DFT results

We ran rev-vdW-DF2 on the OH adsorbate on a Sc/Si-terminated ScSi(010) slab (bulk axes c < a < b) (remark: this method missed its lab check) and found that its formation energy relative to H2O(g) and H2(g) is -1.81 eV.
We ran r2SCAN ΔSCF on r2SCAN+rVV10 geometries on a surface Ti atom (bonded to 7 Si, and to Cl and 2 Si of the adsorbate; 0.1 Å above the adsorbate-free surface's top heavy atom) beside reacted Si2Cl6 (split into Cl2Si2 (on Si and Ti), 3 × Cl (on Ti) and Cl (on Si and Ti)) on clean (001)-oriented C54 TiSi2 surface (adsorbed at a surface density of 0.64 × 10¹⁴ per cm²) (remark: its lab check passed, but had no case like this; the thin slab distorts; the surface is metastable, as it has a lower form; its calibration, in a metal, may not carry over; other products may be lower) and found that its Ti 2p3/2 core-level binding energy (CLBE, Fermi-level reference, aligned to one measured peak) is 454.01 eV.